Compound, Case, Method, Remark, Bond length averaged over the stretching bonds [Å]
amorphous SiO2 with a surface OH density of 4.1 nm⁻², "band of the C-H stretch of CH bonded to two C and Hf (5 modes per cell) at the reacting site before the step O-H* + (O)2Hf(C5H5)(NMe2)* → (O)3Hf(C5H5)* + HNMe2 (earlier: HfCp(NMe2)3 binds at O-H and loses NMe2 as HNMe2, then the grafted group loses NMe2 as HNMe2 to another O-H), 1.5 nm² cell", GGA-PBEsol, "one small patch, and a learned potential made the glass", 1.092